DFT results

formula & symmetry & system & functional & remark & result \\
\hline
Ti2GaN MAX phase & - & Cr(Ga), 1 of 8 replaced & PBEsol & - & N(E) within ~0.4 eV of E_F 0.474 states/eV per atom; spin polarisation in the vicinity of the Fermi level -6.20 %; total magnetic moment per cell 2.678 μ_B; max. atomic spin moment m_s 2.876 μ_B \\
In5N2PAs2 & Imm2 & neutral In vacancy (next to 2 As and 2 P), 30-atom cell & HSE06 & - & N(E) within ~0.4 eV of E_F 0.230 states/eV per atom \\
Sc2AsSe & P4/mmm & V(Se)^{0}, 32-atom host supercell & PBEsol & - & N(E) within ~0.4 eV of E_F 0.405 states/eV per atom \\
HfIrRhSn & I-4m2 & - & HISS & doubtful: the average over energy may be far from the value at the Fermi level itself, and can even change the other way & N(E) within ~0.4 eV of E_F 0.088 states/eV per atom \\